Simulation summary

DFT-PBEsol gives spinel CuTiCrS$_{4}$ in Imma a net magnetic moment of 0.4 μB/atom.

DFT-r2SCAN gives S substituting for C in tetragonal LaC2 in I4/mmm (1 in 16) a lattice constant a of 3.960 Å, a lattice constant c of 6.655 Å, a mean distance from the doped site to its nearest neighbour of 1.716 Å and a change in volume per atom of 1.741 %.

DFT-PBE gives a trigonal NiCoPd(11$\bar{2}$0) slab in P3m1 (thickness t = 5.3 Å) a density of states within about 0.2 eV of the Fermi level of 1.245 states/eV per atom, a spin polarisation near the Fermi level of -76.75 % and a largest spin moment on one atom of 2.064 μB.

DFT-PBE gives a rhombohedral Au$_{2}$InSnSb$_{2}$(11$\bar{2}$0) slab in R3m (thickness t = 9.7 Å) a work function of 4.2 eV.

vdW-DF-cx predicts that a trigonal CdHgS$_{2}$(11$\bar{2}$0) slab in P3m1 (thickness t = 6.2 Å) (remark: doubtful: it includes the strain energy of another functional's geometry) has a surface energy of 0.4 J/m2.

r²SCAN+D3(BJ) predicts that 3R-MoSe$_{2}$ has a volume of 20 Å³/atom.

DFT-HSE06 predicts that the (11-20) surface of wurtzite HgSe in P63mc (8.9 Å film) has an electron affinity of 4.4 eV.

revPBE gives the neutral $\mathrm{Li_{Al}}$ defect (site 1 of 2) in monoclinic Li$_{2}$AgAl$_{3}$O$_{6}$ in C2/m (36-atom supercell) a calculated gap between filled and empty levels of 0.000 eV.

DFT-PBEsol predicts that an orthorhombic Cd$_{3}$SeTe$_{2}$(010) slab in Imm2 (thickness t = 6.9 Å) (remark: doubtful: it includes the strain energy of another functional's geometry) has a surface energy of 0.3 J/m2.

r²SCAN+D4 gives a neutral Li interstitial in BSbO4 in I-4 (24-atom cell, from the pure elements) (remark: doubtful: it includes the strain energy of another functional's geometry) a formation energy of -2.8 eV.

DFT-PBEsol predicts that a hexagonal Pt$_{2}$Si$_{3}$(0001) slab in P6$_{3}$/mmc (thickness t = 6.0 Å) has a work function of 4.2 eV.

PBE+D3(BJ) gives Te substituting for S (site 3 of 3) in V2S3Se in P3m1 (1 in 12) a lattice constant a of 3.198 Å, a lattice constant c of 12.06 Å, a mean distance from the doped site to its 3 nearest neighbours of 2.670 Å and a change in volume per atom of 3.626 %.

HSE03 gives the $\mathrm{Bi_{Ge}}$ defect in orthorhombic GeSiO$_{4}$ in Cmmm (site fraction 1/4) (remark: doubtful) a calculated widest gap near the Fermi level of 1.694 eV, a net spin moment of the cell of 0.000 μB and a largest spin moment on one atom of 0.000 μB.

PBE0@PBE predicts that an orthorhombic SnGeO$_{4}$(010) slab in Cmmm (thickness t = 6.6 Å) has a calculated smallest direct gap of 3.622 eV.

DFT-PBEsol gives the (010) surface of HfPdSi in Pnma (5.8 Å film) a mean distance to the nearest neighbour of 2.526 Å, a distance between the film's outermost nuclei of 4.066 Å and a shortest distance between two atoms of 2.365 Å.

PW91 predicts that an elpasolite Rb$_{2}$KCrF$_{6}$(110) slab (thickness t = 6.3 Å) (remark: doubtful: it includes the strain energy of another functional's geometry) has a surface energy of 0.4 J/m2.

DFT-r2SCAN predicts that the neutral $\mathrm{V_{S}}$ defect in tetragonal PbS in I4/mmm (+2.25% biaxial strain in the (001) plane, 32-atom supercell) has a calculated gap between filled and empty levels of 0.000 eV.

PBE+D3(BJ) predicts that tetragonal ScPd$_{5}$I$_{2}$ in I4/mmm has a volume of 20 Å³/atom.

rev-vdW-DF2 gives monoclinic ScGeSbTe$_{4}$ in Cm a volume of 30 Å³/atom.

DFT-PBE gives trigonal Hg$_{2}$SeTe in P3m1 a lattice constant a of 4.566 Å, a lattice constant c of 7.477 Å, a density of 7.476 g/cm³, a mean distance to the nearest neighbour of 2.758 Å and a shortest distance between two atoms of 2.715 Å.

HSE06@PBE gives the neutral $\mathrm{Hf_{Zr}}$ defect (site 1 of 2) in orthorhombic HfZr$_{3}$O$_{8}$ in Pmm2 (24-atom supercell) a calculated widest gap near the Fermi level of 6.216 eV and a calculated gap between filled and empty levels of 6.216 eV.

DFT-PBEsol predicts that RuFe2Ni in P4/mmm (remark: without LO-TO splitting) has a highest zone-center phonon frequency of 244 cm-1.

PW91 gives rhombohedral Sr$_{2}$CaGa$_{3}$Ge$_{3}$H$_{3}$ in R3 a volume of 19 Å³/atom.

DFT-PBE gives the (100) surface of ZrTiPt2Si2 in Pmn21 (3.9 Å film) a calculated band gap of 0.0 eV.

rev-vdW-DF2 gives In substituting for Hf in HfZrSe2Te2 in P-3m1 (1 in 4) a density of states within about 0.4 eV of the Fermi level of 0.293 states/eV per atom.

DFT-PBE predicts that the $\mathrm{Mn_{Zn}}$ defect (site 2 of 3) in monoclinic MgZn$_{3}$O$_{4}$ in Cm (site fraction 1/12) has a lattice constant a of 11.99 Å, a lattice constant b of 3.297 Å, a lattice constant c of 5.685 Å, a mean distance from the doped site to its 4 nearest neighbours of 2.040 Å and a change in volume per atom of 0.567 %.

PBE+D3(BJ) gives the (11-20) surface of RbKCl2 in R-3m (9.0 Å film) an electron affinity of 1.4 eV.

PBE+D3(BJ) gives hexagonal TaWMo$_{2}$Se$_{8}$ in P$\bar{6}$m2 a lattice constant a of 3.318 Å and a lattice constant c of 25.40 Å.

PET-OMat-S (machine-learned potential) predicts that a hexagonal BaTl$_{2}$(10$\bar{1}$1) slab in P6$_{3}$/mmc (thickness t = 8.0 Å) has a surface energy of 0.5 J/m2.

DFT-PBE gives cubic CdGeFe$_{4}$O$_{8}$ in F$\bar{4}$3m a net magnetic moment of 1.3 μB/atom.

DFT-PBE predicts that the neutral $\mathrm{V_{P}}$ defect in tetragonal Al$_{2}$SbP in P$\bar{4}$m2 (32-atom cell, chemical potentials of the pure elements) has a formation energy of 3.6 eV.

PBEsol+U predicts that a NbFeSb half-Heusler(110) slab (thickness t = 16.8 Å) (remark: doubtful) has a work function of 4.2 eV.